Calculated properties

According to HSE06 on r2SCAN geometries, an O atom (bonded to 2 In, 1 Ga and 1 Zn; 3.69 Å from the defect) at an O vacancy holding one H (charge +1; as H on metal; the missing O was bonded to 1 In and 2 Ga; nearest metals Ga at 1.9 Å, Ga at 2.1 Å, In at 2.3 Å, Zn at 2.8 Å and Zn at 3.1 Å) in InGaZnO4 with an amorphous structure (remark: such values missed their lab check; a learned potential made the glass; includes a lasting rearrangement of the glass) has an oxygen-17 quadrupolar coupling C_Q of 5.02 MHz. According to r2SCAN-D4//ωB97X-D3(BJ), the ion-pair process e⁻ + ZnH(NiPr2)(g) → ZnH⁻(g) + NiPr2⁺(g, rearranged) + e⁻ (remark: not checked against measurements) has an E_th (thermochemical, 0 K) of 7.43 eV.